Relaxed structures from a DFT study of C on As's site next to O on As's site in AlAs (F-43m)

They can include metastable forms, forms that only their symmetry keeps from distorting, and reference structures, such as a clean host or a free molecule. Many lattices were held, and may come from another functional. Learned potentials proposed many of the starting structures, and made any amorphous part.

A supercell with the defect (108 Al, 106 As, 1 C and 1 O atoms), relaxed in r2SCAN:
216
Lattice="0 0 17.0359 0 17.0361 0 -17.0361 0 0" pbc="T T T"
Al -5.636 0 0
Al -8.499 2.84 0.003
Al -2.845 2.82 0.006
Al -11.357 5.682 0.004
Al -5.665 5.684 0.011
Al -0.005 5.684 0.008
Al -14.207 8.532 0.009
Al -8.493 8.547 0.017
Al -11.369 11.372 0.016
Al -0.028 11.401 0.003
Al -8.488 14.201 0.014
Al -2.821 8.595 0.083
Al -5.533 11.422 0.095
Al -0.243 16.889 0.147
Al -2.551 14.461 0.241
C -1.381 15.697 1.339
As -4.167 1.331 1.444
As -15.682 1.37 1.375
As -9.921 1.417 1.423
As -7.06 4.236 1.433
As -12.789 4.251 1.416
As -1.417 4.253 1.419
As -15.621 7.107 1.426
As -9.934 7.113 1.427
As -4.244 7.111 1.432
As -12.827 9.982 1.441
As -7.047 9.981 1.43
As -9.93 12.782 1.422
As -15.689 12.867 1.418
As -12.777 15.626 1.41
As -7.055 15.607 1.429
As -4.022 12.857 1.54
As -1.42 10.066 1.553
Al -16.991 14.763 2.273
Al -2.551 16.795 2.575
Al -14.204 0.036 2.804
Al -17.024 2.822 2.833
Al -11.349 2.842 2.831
Al -5.616 2.778 2.829
Al -14.199 5.684 2.84
Al -8.498 5.676 2.838
Al -2.828 5.673 2.841
Al -11.379 8.542 2.839
Al -5.651 8.542 2.846
Al -0.005 8.535 2.84
Al -8.501 11.37 2.846
Al -11.354 14.209 2.827
Al -5.605 14.191 2.845
Al -8.488 17.022 2.835
Al -14.264 11.424 2.857
Al -2.689 11.515 3.191
As -1.43 1.351 4.166
As -12.781 12.788 4.248
As -4.021 15.495 4.179
As -15.689 15.618 4.169
As -12.779 1.421 4.251
As -7.029 1.36 4.26
As -4.25 4.248 4.252
As -15.617 4.258 4.253
As -9.928 4.257 4.26
As -12.819 7.143 4.263
As -7.083 7.108 4.259
As -1.422 7.103 4.262
As -9.936 9.945 4.255
As -4.236 9.954 4.299
As -15.76 10.065 4.269
As -7.069 12.78 4.256
As -9.93 15.614 4.254
O -1.755 12.425 4.611
Al -0.36 11.497 5.538
Al -2.689 13.845 5.521
Al -2.822 2.788 5.62
Al -14.264 14.179 5.612
Al -5.533 16.941 5.614
Al -0.028 17.033 5.635
Al -14.207 2.833 5.672
Al -8.489 2.801 5.662
Al -11.376 5.691 5.668
Al -5.679 5.658 5.672
Al -0.007 5.672 5.671
Al -8.526 8.511 5.676
Al -2.863 8.486 5.704
Al -14.274 8.592 5.665
Al -5.7 11.332 5.704
Al -11.361 11.365 5.671
Al -8.501 14.191 5.666
Al -11.369 17.02 5.664
As -15.76 12.767 6.971
As -1.42 15.483 6.97
As -15.631 1.396 7.077
As -9.937 1.403 7.085
As -4.229 1.388 7.07
As -7.097 4.241 7.095
As -1.424 4.229 7.069
As -12.783 4.256 7.092
As -15.628 7.108 7.088
As -9.947 7.096 7.097
As -4.275 7.07 7.114
As -7.118 9.921 7.115
As -1.462 9.945 7.091
As -12.798 9.953 7.083
As -4.236 12.737 7.081
As -9.936 12.781 7.091
As -12.828 15.595 7.054
As -7.047 15.607 7.055
Al -14.274 11.371 8.444
Al -2.821 16.953 8.441
Al -11.353 2.832 8.507
Al -5.661 2.811 8.501
Al -0.004 2.823 8.503
Al -14.202 5.683 8.509
Al -8.52 5.669 8.514
Al -2.834 5.653 8.513
Al -11.373 8.525 8.511
Al -5.686 8.505 8.531
Al -0.006 8.53 8.506
Al -2.864 11.332 8.55
Al -8.526 11.36 8.525
Al -11.379 14.197 8.494
Al -5.651 14.19 8.494
Al -0.005 14.196 8.501
Al -14.207 17.027 8.504
Al -8.493 17.019 8.489
As -12.779 1.413 9.926
As -7.092 1.406 9.93
As -1.425 1.372 9.893
As -4.255 4.242 9.937
As -15.624 4.256 9.928
As -9.939 4.254 9.935
As -12.783 7.101 9.935
As -7.104 7.09 9.946
As -1.425 7.103 9.933
As -15.628 9.948 9.928
As -9.947 9.939 9.94
As -12.819 12.773 9.893
As -7.083 12.777 9.928
As -1.422 12.774 9.933
As -15.621 15.61 9.929
As -9.934 15.609 9.923
As -4.244 15.604 9.925
As -4.275 9.923 9.966
Al -2.829 2.811 11.344
Al -11.376 11.368 11.345
Al -14.198 2.838 11.35
Al -8.512 2.833 11.352
Al -11.357 5.68 11.356
Al -5.671 5.672 11.363
Al -0.003 5.676 11.36
Al -14.202 8.527 11.353
Al -8.52 8.522 11.367
Al -2.834 8.523 11.383
Al -5.679 11.364 11.378
Al -0.007 11.365 11.363
Al -14.199 14.196 11.352
Al -8.498 14.199 11.36
Al -2.828 14.195 11.363
Al -11.357 17.032 11.354
Al -5.665 17.026 11.352
Al -0.005 17.028 11.352
As -15.62 1.419 12.771
As -9.932 1.415 12.775
As -4.254 1.411 12.777
As -1.421 4.25 12.786
As -12.778 4.261 12.775
As -7.097 4.257 12.779
As -15.624 7.108 12.779
As -9.939 7.101 12.782
As -4.255 7.099 12.794
As -12.782 9.944 12.78
As -7.097 9.941 12.795
As -1.424 9.966 12.806
As -15.617 12.783 12.778
As -9.928 12.776 12.779
As -4.25 12.784 12.788
As -12.789 15.62 12.785
As -7.06 15.603 12.8
As -1.417 15.617 12.783
Al -14.227 0.002 14.222
Al -17.034 2.819 14.217
Al -11.353 2.84 14.196
Al -5.67 2.838 14.198
Al -14.197 5.686 14.198
Al -8.512 5.684 14.203
Al -2.829 5.691 14.225
Al -11.353 8.529 14.204
Al -5.661 8.535 14.225
Al -0.004 8.533 14.213
Al -14.207 11.364 14.203
Al -8.489 11.374 14.235
Al -2.822 11.416 14.248
Al -17.024 14.203 14.214
Al -11.349 14.205 14.194
Al -8.499 17.034 14.196
Al -2.845 17.03 14.216
Al -5.616 14.207 14.258
As -12.775 1.42 15.616
As -7.083 1.415 15.621
As -1.422 1.395 15.641
As -15.62 4.265 15.617
As -9.932 4.261 15.621
As -4.255 4.259 15.625
As -12.779 7.11 15.623
As -7.092 7.106 15.63
As -15.632 9.959 15.639
As -9.937 9.951 15.633
As -4.229 9.966 15.648
As -12.779 12.785 15.615
As -9.921 15.614 15.619
As -1.425 7.143 15.664
As -7.029 12.776 15.676
As -1.43 12.87 15.684
As -4.167 15.593 15.705
As -15.682 15.661 15.665
Al -11.343 0.004 17.032
Al -14.227 2.814 17.033
Al -14.204 14.232 17
